According to DFT (r2SCAN), As_O in rutile tin dioxide (q = +3, off-site relaxation to a geometry resembling As_i + neighboring vacancy) has a smallest eigenvalue of the on-site force-constant matrix of As of 18.5 eV/Å², an intermediate principal on-site spring constant k_mid of arsenic of 20.4 eV/Å² and an on-site IFC of As (stiffest axis) of 21.4 eV/Å².